We ran HSE06 on Ba3SrTa2O9 (space group P-3m1) and found that its computed energy band gap is 5.05 eV. We ran PBEsol on GaAl4P5 (space group I-4) (-0.5% biaxial strain in the (110) plane) and found that its computed energy band gap is 1.41 eV. When K2SnSeTe (space group P21/m) is calculated with HSE06, the computed energy band gap is 1.25 eV. When LuOBr (space group P4/nmm) (on the lattice of LaOBr) is calculated with PBEsol, the computed energy band gap is 3.22 eV.